Simulation summary

## VAuZn2 (P4/mmm)
r²SCAN+rVV10 results
DOS within ~0.2 eV of E_F: 0.534 states/eV per atom
avg. Fermi velocity v_F: 4.273 10⁵ m/s